DFT results

Q: What does r2SCAN give for Pd2Au3Ag [C2/m]?
A: The mean density of states in a window of roughly ±0.2 eV centred on E_F is 0.314 states/eV per atom.

Task: estimate the HSE06@PBE result for LaYAl2O6 [Imm2] (+1.8% shear strain between [001] and [100]).
Answer: theoretical bandgap energy 6.10 eV

Q: What does LDA give for SnGeTe2 [P4mm] (remark: doubtful: it relaxed to a cell whose proportions differ from the given one's by over 8%)?
A: The average volume per atom is 26.7 Å³/atom.

Task: estimate the HSE06 result for InGaAl2As3Sb [P21].
Answer: theoretical bandgap energy 1.42 eV

Task: estimate the PET-MAD-S 1.6 (machine-learned potential) result for Sr2BiH [P4/mmm].
Answer: elastic tensor component C44 22.60 GPa, Poisson's ratio (Hill) 0.182, polycrystalline longitudinal sound velocity 3.547 km/s, polycrystalline shear wave velocity 2.212 km/s and Debye temperature (elastic) 230.3 K

Task: estimate the r2SCAN result for W7Cr [C2/m].
Answer: formation enthalpy 0.08 eV per atom

Q: What does PBEsol give for titania (TiO2) [C2/c]?
A: The shortest Ti nearest-neighbor distance is 1.801 Å.

Q: What does r2SCAN give for ordered GaP0.5As0.5 [P3m1] (strained +4.5% in shear between [11-20] and [1-100]) (remark: without LO-TO splitting)?
A: The ω_max(Γ) is 357 cm⁻¹.

Q: What does r2SCAN give for GaBP2 [R3m]?
A: The average volume per atom is 16.0 Å³/atom.

Q: What does PBE give for Ga3Al2Sb5 [R3m] (+4.5% biaxial strain in the (0001) plane, other dimensions held)?
A: The avg. NN distance r_NN is 2.732 Å, the shortest Al–X distance (X in the first shell) is 2.730 Å and the d_max from Al to its first coordination shell is 2.789 Å.

Q: What does MACE-MPA-0 (machine-learned potential) give for ordered In0.5Al0.5N [Pmmn]?
A: The average volume per atom is 10.8 Å³/atom.

Q: What does PBE give for silver(I,III) oxide (AgO) [P2_1/c] (+1.6% equibiaxial strain in (001))?
A: The elastic strain energy is 1.440 meV/atom and the average in-plane stress (σ_xx + σ_yy)/2 (tensile > 0) is 1.175 GPa.